DFT results

Crystal	Space group	Case	Method	Remark	Result
anti-NiAs-type NbN	-	(10-10)-oriented surface, 10.2-Å-thick slab	r2SCAN	-	density of states N(E) averaged over approximately E_F ± 0.2 eV 0.396 states/eV per atom
monoclinic HfVS4	C2/m, monoclinic	sheet, 1-layer	PBE+D3(BJ)	-	density of states N(E) averaged over approximately E_F ± 0.2 eV 0.459 states/eV per atom; near-E_F spin polarization 89.70 %; highest spin magnetic moment among all atomic sites 0.961 μ_B
monoclinic SeS5	C2, monoclinic	-	PBE+D3(BJ)	-	enthalpy of formation -0.1 eV atom⁻¹
Si3C	R3m	(11-20) surface, 4.9 Å film	PBEsol	-	density of states N(E) averaged over approximately E_F ± 0.2 eV 0.356 states/eV per atom
rhombohedral GeSi5N8	R-3m, rhombohedral	Ga dopant on a Si site (Ga_{Si}) (6-fold site), 1 out of 10	PBE	-	lattice parameter along the a axis 5.591 angstrom; lattice constant c 13.79 angstrom; mean dopant-site bond length (CN = 6) 2.018 angstrom; change in average atomic volume 2.130 %
spinel CdCr2O4	Fd-3m, cubic	In dopant on a Cd site (In_{Cd}), 1 out of 4	PBEsol	doubtful: the moment doesn't fit the electron count, so bands are partly filled on this k-mesh	calculated maximum bandgap in the neighbourhood of the Fermi energy 0.329 eV; calculated gap between the highest occupied and lowest unoccupied levels 0.000 eV
HfZrSe4	P-3m1	neutral Cu interstitial, 24-atom cell	PBE	doubtful	total spin magnetic moment of the cell 0.000 μ_B; highest spin magnetic moment among all atomic sites 0.000 μ_B
monoclinic Al3Ga2P3As2	Cm, monoclinic	neutral Al vacancy (V_{Al}) (next to 4 As), simulation box of 30 atoms	PBEsol	-	mean outward relaxation of the nearest neighbours around the defect -0.313 angstrom; maximum atomic displacement in the host lattice 0.319 angstrom
rhombohedral PbCdTe2	R-3m, rhombohedral	-	r²SCAN+SOC	-	density of states N(E) averaged over approximately E_F ± 0.2 eV 0.078 states/eV per atom
NaCl-type KH	-	(001)-oriented surface, 11.2-Å-thick slab	revPBE	-	ionization energy 3.7 eV
hexagonal MoRu	P-6m2, hexagonal	(11-20)-oriented surface, 8.3-Å-thick slab	r2SCAN	doubtful: it includes the strain energy of another functional's geometry	surface energy 2.7 J m⁻²
rock salt HfC	Fm-3m, cubic	(001)-oriented surface, 20.9-Å-thick slab	PBE	-	calculated VBM–CBM gap 0.0 eV
monoclinic Hf2ZrTiS8	P2/m, monoclinic	neutral S vacancy (V_{S}) (next to 2 Hf and 1 Zr), simulation box of 24 atoms	vdW-DF2	doubtful: the moment doesn't fit the electron count, so bands are partly filled on this k-mesh	total spin magnetic moment of the cell 1.094 μ_B; highest spin magnetic moment among all atomic sites 0.336 μ_B
rhombohedral Bi	R-3m	(0001) surface, 3.8 Å film	LDA	-	mean NN distance 3.054 angstrom; extent of the slab's atomic coordinates along the surface normal 1.604 angstrom; shortest interatomic distance d_min 3.054 angstrom
monoclinic SiS2	P2_1/c, monoclinic	sheet, 2-layer	HSE06@PBE	-	electron affinity 2.9 eV
Ni3In2S2 shandite	-	neutral In vacancy (V_{In}) (8-fold site), 28-atom cell, chemical potentials of the pure elements	PBE	-	energy of formation 1.2 eV